- Al4NiRu3 (space group Im-3m, cubic): r2SCAN meta-GGA magnetization M 0.0 μ_B/atom
- Ba2Ru3O10 (space group C2/m), (110) surface: r2SCAN meta-GGA work function 5.8 eV
- As4BeGe2Zn (space group I-42m, tetragonal), temperature: 300, mass of: As, mass: 45.8: Boltzmann equation in r2SCAN+rVV10, with As's mass set to 45.8 (remark: without scattering by electrons) κ_l,b (300 K, BTE, r2SCAN, mass substitution on one element) 32.76 W m⁻¹ K⁻¹, κ_L along c at room temperature (r2SCAN BTE, mass of one atomic species changed) 25.70 W m⁻¹ K⁻¹
- CoLa6Tc (space group P-31m, trigonal): r2SCAN+rVV10 calculated band gap 0.0 eV
- O12V5 (space group P21/c, monoclinic): r2SCAN+U bulk modulus B 48 GPa
- stannite copper zinc silicon sulfide: strained cells' stresses (r2SCAN) longitudinal elastic stiffness given to AMSET 140 GPa
- Ca7Ge3N2 (space group Cmmm, orthorhombic): r2SCAN, with independent particles thin-film extinction coefficient (k) at λ = 193 nm 1.55, film RI at 193 nm 0.94, thickness needed to block 193 nm light to OD 3 73 nm
- (111) InNi6Sc12 surface (space group Im-3, cubic): r2SCAN meta-GGA surface energy σ 1.4 J/m2